Crystal & Symmetry & Method & Remark & Result \\
\hline
Si(100)/InP(100) stack & - & r2SCAN+rVV10 & - & shortest distance across the interface 2.25 Å \\
hexagonal La(0001)/GaSe(0001) [P6$_3$/mmc] stack & - & r2SCAN+rVV10 & this method failed a lab check: work of separation & work of separation 1.49 J/m2 \\
ZrRu(110)/GaBO$_3$(10$\bar{1}$1) stack & - & r2SCAN+rVV10 & this method failed a lab check: work of separation & work of separation 2.55 J/m2 \\
R-3m RbNdO2(10-14) on R-3c Al2O3(11-23) & - & r2SCAN+rVV10 & - & work of separation 1.92 J/m2; shortest distance across the interface 1.75 Å; interfacial dipole -2.65 eV \\
TlInS$_2$ (thallium indium disulfide) & R$\bar{3}$m, no. 166 & an estimate of the branch point (r2SCAN) & - & charge neutrality level (CNL) measured from the top of the valence band 0.33 eV \\
Ga$_{0.5}$In$_{0.5}$Sb/Al$_{0.9375}$In$_{0.0625}$Sb on a (001) In$_{0.25}$Al$_{0.75}$Sb substrate & - & HSE06 + SOC & - & electron barrier from Ga0.5In0.5Sb into Al0.9375In0.0625Sb 0.686 eV; hole barrier from Ga0.5In0.5Sb into Al0.9375In0.0625Sb 0.434 eV; calculated energy gap of Ga0.5In0.5Sb 0.271 eV; calculated energy gap of Al0.9375In0.0625Sb 1.39 eV \\
Ru(0001) on a VC(001) (rock salt structure) substrate & - & r2SCAN+rVV10 & - & work of separation 3.58 J/m2; work of adhesion (capped at twice the metal surface energy) 3.58 J/m2; Young–Dupré contact angle 84.1 degrees; interfacial distance 1.68 Å \\
Pm-3m TmAu(110) on C2/m SrBi2O4(100) & - & r2SCAN+rVV10 with HSE06 band edges & this method failed a lab check: a barrier's change between two metals on one substrate; 4f levels left out & n-type Schottky barrier 0.286 eV; p-type Schottky barrier 3.25 eV \\
Cmc21 K2Se3(110) on Fm-3m Cs2TeCl6(111) & - & r2SCAN+rVV10 with HSE06 band edges & - & hole barrier from K$_2$Se$_3$ into Cs$_2$TeCl$_6$ 2.23 eV; electron barrier from Cs$_2$TeCl$_6$ into K$_2$Se$_3$ 0.529 eV \\
Fd-3m MgAl2O4(110) on Pnma Sb2S3(100) & - & r2SCAN+rVV10 with HSE06 band edges & - & hole barrier from MgAl$_2$O$_4$ into Sb$_2$S$_3$ -2.17 eV; electron barrier from Sb$_2$S$_3$ into MgAl$_2$O$_4$ 3.32 eV \\
Pnma Ca2Si(001) on Fm-3m TbN(100) & - & r2SCAN+rVV10 & - & work of separation 0.989 J/m2; shortest distance across the interface 1.86 Å; interfacial dipole -0.352 eV \\
Nb(110)/Ca$_4$P$_2$O(001) interface, lattice match 2 & - & r2SCAN+rVV10 with HSE06 band edges & this method failed a lab check: a barrier's change between two metals on one substrate & n-type Schottky barrier 0.0553 eV; p-type Schottky barrier 1.98 eV \\